{"compound": "titanium iron arsenide Ti4Fe2As3", "space_group": "#38", "system": "(010) surface plane, 22.1 Å film", "method": "r²SCAN+rVV10", "remark": "doubtful", "magnetization M [μB per atom]": 0.44}
{"compound": "RhCo3Ni2", "space_group": "Pm", "method": "HSEsol", "magnetization M [μB per atom]": 1.44}
{"compound": "iron boride Fe3B2", "space_group": "#127", "system": "(101) surface plane, 5.0 Å film", "method": "DFT (r2SCAN)", "magnetization M [μB per atom]": 1.50}
{"compound": "molybdenum gallium oxide MoGaO3", "space_group": "#15", "method": "DFT-PBEsol", "remark": "not the ground state", "magnetization M [μB per atom]": 0.60}
{"compound": "Zr4Fe2As3", "space_group": "Amm2", "method": "v2-sregTM", "magnetization M [μB per atom]": 0.41}
{"compound": "Co-Ni-Cu compound Co2Ni3Cu", "space_group": "#123", "method": "DFT-PBEsol", "magnetization M [μB per atom]": 0.82}
{"compound": "V4Ru3Co", "space_group": "P4/mmm", "system": "(110) surface, 4.2 Å film", "method": "DFT-PBEsol", "magnetization M [μB per atom]": 0.00}
{"compound": "Nb-Cr-Mn compound Nb5CrMn4", "space_group": "#123", "method": "HSEsol", "magnetization M [μB per atom]": 0.10}
{"compound": "Ti-Ir-Cu compound Ti4IrCu", "system": "(110)-oriented film, about 8 Å thick, with Au for the outermost Cu", "method": "vdW-DF", "magnetization M [μB per atom]": 0.17}
{"compound": "manganese gallium silicide Mn2Ga2Si", "space_group": "#164", "method": "r²SCAN+rVV10", "magnetization M [μB per atom]": 0.96}
{"compound": "cesium magnesium chromium hydride Cs2MgCrH6", "space_group": "#164", "method": "r²SCANh", "magnetization M [μB per atom]": 0.20}
{"compound": "Fe-Cu-Al compound FeCuAl", "space_group": "#129", "system": "(100) surface plane, 4.4 Å film", "method": "SCAN+rVV10", "magnetization M [μB per atom]": 0.97}